At the r2SCAN meta-GGA level, Be<sub>2</sub>Zn<sub>3</sub>Se<sub>4</sub>Te [R3m, #160] shows an average volume per atom of 21.6 Å^3/atom. According to r2SCAN meta-GGA, Sc<sub>2</sub>Pd<sub>2</sub>PBiO<sub>2</sub> [P4mm, #99] has a DOS within ~0.2 eV of E<sub>F</sub> of 0.561 states/eV per atom.